Within r²SCAN+SOC, C15 Au2Bi (remark: The undoped crystal's own electrons and holes change the coefficient by 10 μV/K or more up to 10²¹ per cm³ at 300 K, up to 10²¹ at 600 K and up to 10²¹ at 900 K, and the second set's often at heavier doping and lower temperature too. Those values, of which some even have their sign reversed, hang on the overlap, and on giving electrons and holes the same relaxation time. r2SCAN can close a real gap) is found to have a undoped Seebeck coefficient (300 K) of 0 μV/K, a undoped Seebeck coefficient (600 K) of -1 μV/K and a undoped Seebeck coefficient (900 K) of -4 μV/K. MgAs2 (space group I4122) was studied in r²SCAN (remark: signs depend on the cell's orientation), where its Pockels coefficient (r41) equals -0.43 pm/V. Conduction electrons in NH4LiPO3F (space group P2_1/c, #14) was studied in r²SCAN+SOC, where its Seebeck coefficient at 600 K (doping 1e+18 per cm³) equals -502 μV/K, its Seebeck coefficient at 600 K (doping 1e+19 per cm³) equals -306 μV/K and its Seebeck coefficient at 600 K (doping 1e+20 per cm³) equals -131 μV/K. Holes in the valence band of monazite-type BiAsO4 was studied in HSE06+SOC, where its Seebeck coefficient at 300 K (doping 1e+18 per cm³) equals 723 μV/K, its Seebeck coefficient at 300 K (doping 1e+19 per cm³) equals 524 μV/K, its Seebeck coefficient at 300 K (doping 1e+20 per cm³) equals 327 μV/K and its Seebeck coefficient at 300 K (doping 1e+21 per cm³) equals 135 μV/K. LaRuGe3 (space group I4mm, #107) was studied in r²SCAN (remark: without LO-TO splitting), where its highest zone-center phonon frequency equals 274 cm-1. Within r²SCAN, MgCu4In (space group F-43m, #216) is found to have an electron phonon coupling lambda of 0.37, a three lowest branches share of lambda of 30 %, a superconducting temperature of 0.13 K, a superconducting temperature anisotropic of 0.15 K, a superconducting temperature by McMillan's formula of 0.15 K and a superconducting temperature by Allen and Dynes formula of 0.15 K. Within PBEsol+SOC, PtAg3 (space group Pm-3m, #221) is found to have a superconducting temperature at other mu star (0.10) of 0.00 K and a superconducting temperature at other mu star (0.16) of 0.00 K. Within r²SCAN+SOC, holes in the valence band of ScTaO4 (space group C2/c, #15) is found to have a Seebeck coefficient at 900 K (doping 1e+18 per cm³) of 817 μV/K, a Seebeck coefficient at 900 K (doping 1e+19 per cm³) of 619 μV/K, a Seebeck coefficient at 900 K (doping 1e+20 per cm³) of 421 μV/K and a Seebeck coefficient at 900 K (doping 1e+21 per cm³) of 227 μV/K.